Calculated properties

| compound | space group | case | theory | remark | result |
|---|---|---|---|---|---|
| Ge(100)-(2×1), with one H on each dimer atom | - | reaction Ge-H* + SnCl4 → Ge-Cl* + SnHCl3, 1.28 nm² cell | r2SCAN+rVV10 | - | length of the new Ge-Cl bond in the product 2.19 Å |
| the reaction CH3N(CH)CH2* → CH3N(C)CH2* + H* on Mo(110) | - | - | harmonic transition-state theory on rev-vdW-DF2 | this method missed its lab check on barriers | log10 of the forward rate constant in s⁻¹ (200 °C) 8.5; log10 of the forward rate constant in s⁻¹ (300 °C) 9.3; log10 of the forward rate constant in s⁻¹ (400 °C) 9.9; log10 of the backward rate constant in s⁻¹ (300 °C, per site at unit coverages) 5.5 |
| YCBr | No. 12 | relaxed using the r2SCAN functional, b the shortest axis and c the longest | r2SCAN with spin–orbit coupling + Boltzmann transport with a constant mean free path | the same calculation in r2SCAN missed its lab check; without dispersion, so weakly bound layers or chains may lie too far apart; so anisotropic that a polycrystal's value can lie far from the mean; numerically unsure, as it hardly conducts in one direction | apparent carrier density from the size of the mean Hall coefficient at 295 K 1.25 ×10²² cm⁻³ |
| a-HfO2 on a-SiO2 | - | Si atom (bonded to 4 O at 1.57 to 1.74 Å; 2.2 Å from the defect's centre; 1.6 Å into the amorphous SiO2 from the interface) at an O vacancy (charge +2; 3.1 Å into the amorphous SiO2 from the interface) in a stack | HSE06 ΔSCF | atoms' shifts narrowly missed their lab check; one small model of the interface; includes a wider rearrangement of the stack; the frozen core made Si's shifts 12% too large in test molecules; not converged with the cell's size | core-level Si 2p binding-energy shift (relative to the same atom without the defect) 0.32 eV |
| molybdenum sulfide (MoS2) | - | S knock-on, 2H form, one trajectory with 8.29 eV transferred to an atom bound to 3 molybdenum atoms, supercell of 150 atoms at 0 K on the r2SCAN+rVV10 lattice, initial momentum approx. 3° off [000-1] and 128° off the direction toward a bonded neighbour, its line passing 0.2 Å from the Mo site 4.7 Å further on | r2SCAN molecular dynamics | - | potential energy over the perfect crystal's (at 39.35 fs) 7.28 eV; potential energy over the perfect crystal's (at 60.58 fs) 7.54 eV; potential energy over the perfect crystal's (at 87.12 fs) 6.97 eV; potential energy over the perfect crystal's (at 134.9 fs) 7.43 eV; potential energy over the perfect crystal's (at 198.6 fs) 7.06 eV; potential energy over the perfect crystal's (at 294.15 fs) 6.80 eV |
| gas-phase dissociative electron attachment e⁻ + GeF4(PMe3) → GeF4⁻ + PMe3 | - | - | PBE0-D3(BJ)//ωB97X-D3(BJ) | not checked against measurements | thermochemical threshold energy at 0 K -0.55 eV |
| amorphous InGaZnO4 | - | Ga atom (bonded to 4 O and 1 H; to 4 O without the defect; 1.71 Å from the defect) at interstitial H (charge -1; as H on metal; nearest metals Zn at 1.7 Å, Ga at 1.7 Å, Zn at 2.7 Å, Ga at 3.2 Å and Ga at 3.2 Å) | LAK on r2SCAN geometries | such values missed their lab check; a learned potential made the glass; usually not the lowest form at this charge | quadrupole coupling C_Q of ⁷¹Ga 18.1 MHz |
| amorphous Si36O75H6 cell representing SiO2 with one OH per six silicon atoms | - | reaction Si-OH + HCl → Si-Cl + H2O of one molecule with one Si-OH bond, at a representative 1.62 Å Si–O bond, with the attacked Si coordinated by 4 O, and the leaving O by 1 H and 1 Si at 114° to that bond | r2SCAN on r2SCAN+rVV10 geometries | not checked against measurements; the glass is a bond-switching model | energy of the molecule beside the bond before it reacts (relative to the free gas and the empty glass) -0.25 eV |
| gas-phase reaction MoOF4 + Si(NH2)4 → MoO(NHSi(NH2)3)F3 + HF | - | second reactant: a molecular model of an amino group; surface modeled: silicon nitride | ωB97X-D3(BJ) | - | activation entropy at 298 K and 1 bar (from separated reactants, singlet path) -151.1 J/(mol K); zero-point contribution to the activation enthalpy (from separated reactants, singlet path) -8.4 kJ/mol |
| reaction Ru(chd)(CO)* → Ru(chd)* + CO* on Ru(10-15) | - | chd: 1,3-cyclohexadiene | rev-vdW-DF2 | this method missed its lab check | activation barrier from the adsorbed reactant 0.15 eV |
| H/Si(001)-(2×1) (fully covered apart from the reacting sites) | - | band of the antisymmetric stretch of H bonded to two Si (one mode per cell) at the reacting site after the step Cl* + H* → HCl(g) (with both atoms from the first of two neighbouring top atoms that aren't dimerised (SiH-Cl and SiH-H); each site atom also has an outer H), slab model with a cell area of 2.4 nm² | r2SCAN+rVV10 | the product may have lower forms | harmonic wavenumber 1585 cm-1; harmonic wavenumber with D in place of H 1127 cm-1 |
| the Σ21 (4-21)[11-2] symmetric tilt grain boundary in fcc Ag | - | - | DFT-PBEsol | the same calculation in r2SCAN missed its lab check | grain boundary energy 0.601 J/m² |